compound  space group  method  result  experiment
HfMo₃O₆  P2/m  r2SCAN meta-GGA  energy above the convex hull of competing phases 100 meV per atom; cohesive energy Ec 6.34 eV/atom  -
GeSe₃  Cc  r2SCAN+rVV10  formation enthalpy -0.20 eV/atom  -
Hf₃Si₅  Cmcm  r2SCAN meta-GGA  cell volume per atom 16.0 A^3/atom  -
InVO4  P3121  r2SCAN meta-GGA  density ρ 3.81 g/cm3; energy above the convex hull of competing phases 143 meV per atom; cohesive energy Ec 5.19 eV/atom  InVO4 (phase not stated): density 4.61 g/cm³ (crystalline phase)
WAsO₄  P3  r2SCAN+rVV10  formation enthalpy -1.84 eV/atom  -
magnesium scandium sulfide (MgSc₂S₄)  Imma  r2SCAN meta-GGA  density ρ 2.84 g/cm3; cohesive energy Ec 5.10 eV/atom  -
Al(H₂PO₄)₃  R3c  diffusion Monte Carlo on cohesion (with LDA's fixed nodes)  atomisation energy per atom calculated with diffusion QMC 4.81 eV/atom  -
CrSnSeO₄  P1̄  r2SCAN+U+rVV10  cell volume per atom 13.7 A^3/atom  -
RaMn₂N₂  I4̄m2  r2SCAN meta-GGA  B0 97 GPa  -
Cu5TeS4  Pc  r2SCAN+rVV10  calculated VBM–CBM gap 0.00 eV  -
Ca₄P₂Te  I4̄2d  r2SCAN meta-GGA  density ρ 3.22 g/cm3; energy above the convex hull of competing phases 8 meV per atom; cohesive energy Ec 3.98 eV/atom  -
CoGeNS₂  Pnma  r2SCAN+rVV10  net magnetization 0.00 μB/atom  -